Simulation summary

r2SCAN+rVV10 predicts that I/Cu(111) with 6.1 I atoms nm⁻² adsorbed on the originally clean surface (0.66 nm² surface cell) (remark: this method missed its lab check on level shifts) has a work function of 4.72 eV and a ΔWF vs. unmodified surface of -0.23 eV. r2SCAN+rVV10 predicts that (Mg, Si)-codoped w-GaN with Mg on 8.33% and Si on 8.33% of cation sites ((0001) film, -2% biaxial strain, one Ga40Mg4Si4N48 SQS) (remark: not checked against measurements) has an ε⊥^S (static, E ⊥ c) of 9.06 and a static dielectric constant along c at fixed strain of 10.36. CCSD(T)//ωB97X-D3(BJ) gives gaseous RuCl3(NH2) (name: amidotrichlororuthenium) (remark: not checked against measurements; a ground state's spin is unsure) an EA_ad of 3.40 eV and a vertical photodetachment energy of the anion of 4.05 eV. PBEsol + dilute-defect thermodynamics gives an osmium-on-aluminum antisite defect (Os_Al) in cubic Os-Al compound OsAl in Pm-3m, No. 221 (remark: not checked against measurements; uses lower magnetic states in which it wasn't relaxed) an apparent activation energy of defect formation at 300 °C in the perfectly stoichiometric compound of 1.11 eV, an effective defect formation energy E_f,eff from the local Arrhenius slope of concentration at 300 °C, off-stoichiometric with 0.2 at.% excess Al of 2.21 eV and an effective defect formation energy E_f,eff from the local Arrhenius slope of concentration at 300 °C, off-stoichiometric with 0.2 at.% excess Os of 0.00 eV. r2SCAN+rVV10 gives the reaction Hf(NMe2)4 → C8H23HfN4* + H* (by C-H scission, with the H going to the surface's O; Hf(NMe2)4 = tetrakis(dimethylamido)hafnium) on Mo(110)-(2×1)-O (0.5 ML, threefold hollow sites) (1.12 nm² supercell) (remark: this method missed its lab check on barriers; crowded by its periodic images; other bonds change too; the adsorbed molecule has a nearly broken bond) a transition-state energy relative to the adsorbed state of 1.38 eV. RPBE on rescaled r2SCAN geometries gives an interstitial helium atom (He_i) in orthorhombic nickel silicide (NiSi) in Pnma, No. 62 (He dissolved from He gas into its most stable position, adjacent to 4 Si and 6 Ni) (remark: not checked against measurements) an E_sol (no ZPE) of 3.82 eV and a solution energy including r2SCAN zero-point energy of 3.95 eV. r2SCAN ΔSCF predicts that an O atom (neighbours Ga at 1.87 Å (which has 4 O), In at 2.15 Å (6 O), In at 2.19 Å (6 O); 3.26 Å from the defect) at an O vacancy (charge +2; the missing O was bonded to 1 In and 2 Ga; nearest metals Ga at 1.8 Å, In at 2.3 Å, Ga at 2.7 Å, Ga at 2.8 Å and In at 3.2 Å) in indium gallium oxide (amorphous, 1 In per 1 Ga) (remark: not checked against measurements; a learned potential made the glass; includes a lasting rearrangement of the glass; without the cell's charged background, about 0.2 eV higher per unit of positive charge) has a XPS chemical shift ΔEb of the O 1s level relative to its mean in the defect-free film of -0.83 eV. HSE06 on r2SCAN+rVV10 geometries predicts that polar orthorhombic Hf0.5Zr0.5O2 with both Sn substitution (6.25% of cation sites) and uncompensated O-site vacancies (3.12% of O sites) (zero external stress, single Hf15Zr15Sn2O62 SQS cell, concerted ferroelectric switching by O migration across the cation layers via Pbcm) has a computed energy band gap (at the transition state) of 3.76 eV. DFT-PBEsol predicts that the (22-43)[1-100] symmetric tilt grain boundary in hcp Hf (remark: not checked against measurements) has a W_sep of 3.45 J m-2. transition-state theory on rev-vdW-DF2//r2SCAN+rVV10 (no better than guessing on published processes) gives the initial uptake of tricarbonyl(trimethylenemethane)ruthenium after the inhibitor thiophene (100 Pa; a layer with a one-molecule gap in each cell wherever it stays) on clean Ru(0001) vs. amorphous SiO2 with 4.1 OH/nm² (P_prec = 10 Pa) (remark: this method missed its lab check on sticking probabilities; first steps on ideal surfaces, not a film's selectivity; one patch of a glass that a learned potential made; the limits are for a further step that takes 1 s or no time; the reference surface relaxed to a lower form; the slab has a lower form; this approach missed its lab check on selectivity; uptake on Ru(0001) is rough) a lower limit of log_10[R_uptake(Ru(0001))/R_uptake(SiO2)] at 250 °C of 5.7, a lower limit of log_10[R_uptake(Ru(0001))/R_uptake(SiO2)] at 350 °C of 4.9, an upper bound on log10 of the uptake-rate ratio, Ru(0001) to SiO2, at 250 °C of 8.1 and an upper bound on log10 of the uptake-rate ratio, Ru(0001) to SiO2, at 350 °C of 9.0. DFT (LDA) gives tetragonal (P42/nmc) ZrO2 co-doped with 3.12 at.% La and 3.12 at.% Nb (cation basis) (0 GPa, Zr30LaNbO64 quasirandom supercell, single configuration) (remark: not checked against measurements) a pseudocubic short-axis length of 5.044 Å, a middle pseudocubic lattice parameter of 5.054 Å and a longest pseudocubic lattice parameter of 5.126 Å. DFT-r2SCAN predicts that hexagonal lutetium nickel arsenide (Lu2Ni12As7) in P-6, No. 174 (r2SCAN-relaxed structure) has an areal ballistic conductance for transport normal to the (0001) plane of 0.410 ×10¹⁵ S/m², an areal ballistic conductance for transport normal to the (10-10) plane of 0.179 ×10¹⁵ S/m², an areal ballistic conductance for transport normal to the (11-20) plane of 0.180 ×10¹⁵ S/m² and an areal ballistic conductance for transport normal to the (10-11) plane of 0.384 ×10¹⁵ S/m².